DFT results

## a Si vacancy near the interface of SiO2 on Si0.5Ge0.5(001) strained to Si, 2.2 Å into the Si0.5Ge0.5 from interface 1, at a site bonded to 2 Ge + 2 Si
DFT-HSE06 results
remark: one site in one model; not converged with the cell's size; this method missed its lab check
Fermi level position above the Si₀.₅Ge₀.₅ VBM where the stable charge state changes between 0 and -1: 0.31 eV
depth of the (0/-1) level below the Si₀.₅Ge₀.₅ conduction band minimum: 0.43 eV
defect level (0/-1) above E_V of a-SiO₂: 4.29 eV
E_CBM(a-SiO₂) − ε(0/-1): 3.18 eV